Simulation summary

α-cristobalite SiO2(101) with 4.9 single silanols per nm², band of the bend of OH bonded to Si (mixed with the bend of OH bonded to Ge; the higher in wavenumber of 2 such; one mode per cell) at the reacting site before the step Ge-O-H* + HfCl4 → Ge-O-HfCl3* + HCl (earlier: GeCl4 binds at O-H and loses Cl as HCl, then H2O replaces the grafted group's Cl with OH, releasing HCl (three times)), 1.6 nm² cell
functional: DFT-PBEsol
remark: not checked against measurements
infrared intensity (per cell, field normal to the surface): 5.7 km/mol